Calculated properties

compound; symmetry; case; theory; remark; result
PtBa2H4; No. 139; -; PBEsol; -; volume 16 Å^3/atom
Mg4STeSe2; No. 38; -; r2SCAN; -; electron band mass 0.24 m0
rutile-type RuO2; -; +3% biaxial strain parallel to (110); GFN1-xTB (tight binding); -; "energy relative to the unstrained structure 18.55 meV/atom; mean in-plane normal stress in the tension-positive convention 8.830 GPa"
A15 IrMo3; -; -; HSE12; -; volume 15 Å^3/atom
ZnHgTe2; No. 8; -; HSE06; -; volume 32 Å^3/atom
V3Ta2MoC3; No. 156; -; r2SCAN; -; "mass density 9.852 g/cm3; average nearest-neighbor distance ⟨dNN⟩ 2.076 Å; a 2.998 Å; unit-cell parameter c 14.00 Å; average of the 3 shortest interatomic distances from the Mo site 2.118 Å"
Co2GaGe2; P-3m1; -; LDA; -; formation energy per atom -0.2 eV/atom
Pt4TeS3; No. 6; -; rVV10; -; volume 21 Å^3/atom
MnVSe2; No. 115; -; MS-B86bl; doubtful: it includes the strain energy of another functional's geometry; formation energy per atom -0.5 eV/atom
rutile GeO2; P42/mnm; -2% uniaxial strain along [001]; PBEsol; -; "energy relative to the unstrained structure 5.163 meV/atom; uniaxial tensile stress (negative in compression) -8.847 GPa"
YLaTe2F2; No. 10; -; rev-vdW-DF2; -; theoretical VBM–CBM gap 0.7 eV
Ba4O3F2; No. 12; -; HLE17; -; electron band mass 0.83 m0
ZnCdSeTe; No. 156; -1.5% biaxial strain parallel to (0001); HSE06; -; theoretical VBM–CBM gap 1.0 eV
TiSi3C4; No. 156; -; r2SCAN; -; "lowest Γ-point phonon frequency excluding acoustic modes (imaginary reported as negative) 117.7 cm⁻¹; Tr(κL)/3 at room temperature 136.4 W/m·K; lattice thermal conductivity perpendicular to the c axis at room temperature 176.6 W/m·K; κph ∥ c at room temperature 56.01 W/m·K; lattice thermal conductivity (κxx + κyy + κzz)/3 at room temperature with one isotope per element 154.3 W/m·K"
Pt2W; No. 63; -; LDA; -; density of states within about 0.2 eV of the Fermi energy 0.421 states/eV per atom
HgBe3S2Se2; No. 42; -; PET-MAD-S 1.6 (machine-learned potential); -; volume 18 Å^3/atom
LaScNi4In2; P-6m2; on the lattice of LaYNi4In2; PBEsol; -; density of states within about 0.2 eV of the Fermi energy 0.692 states/eV per atom
TaTi2WC4; No. 160; -; optB88-vdW; -; density of states within about 0.2 eV of the Fermi energy 0.352 states/eV per atom
HgSnSe; Cmme; +1% biaxial strain in the (001) plane; HISS+SOC; -; density of states within about 0.2 eV of the Fermi energy 0.088 states/eV per atom
AgPt2Ti; No. 139; -; HSE06; -; volume 15 Å^3/atom
VTlBr6; No. 12; -; PBEsol; without LO-TO splitting; top zone-centre optical mode 230 cm⁻¹
Na2Rb3I5; No. 71; -; M05; -; theoretical VBM–CBM gap 5.4 eV
beta-MgAgSb; P4/nmm; +1.5% biaxial strain in the (100) plane; optB88-vdW; -; "density of states within about 0.2 eV of the Fermi energy 0.154 states/eV per atom; energy relative to the unstrained structure 2.599 meV/atom; mean in-plane normal stress in the tension-positive convention 1.281 GPa"
YHOSe; P21/m; -4.5% biaxial strain in the (001) plane, other dimensions held; PBEsol; -; theoretical minimum direct band gap 2.423 eV
Cd2Si2P3As; No. 5; in the unit cell of Mg2Si2P3As; r2SCAN; -; theoretical minimum direct band gap 1.355 eV
Ga3AlN3As; Pm; +2.4% biaxial strain in the (001) plane; PBEsol; -; "density of states within about 0.2 eV of the Fermi energy 0.053 states/eV per atom; energy relative to the unstrained structure 12.40 meV/atom; mean in-plane normal stress in the tension-positive convention 6.010 GPa"
Al3MoSc2; No. 166; -; PET-OMAD-S (machine-learned potential); -; volume 18 Å^3/atom
AlZr2Sc; No. 123; -; LDA; -; ΘD (elastic) 346.0 K
B19 PtV; -; -; LDA; -; Fermi-surface average of vF 3.402 10⁵ m/s
InNdOSe2; No. 129; -; PBEsol; -; total magnetic moment per atom 0.6 μ_B/atom
AlGa5P3Sb3; No. 156; -; PET-MAD-S 1.6 (machine-learned potential); -; volume 24 Å^3/atom
HfTi6SiC4; No. 187; -; LDA; -; density of states within about 0.4 eV of the Fermi energy 0.445 states/eV per atom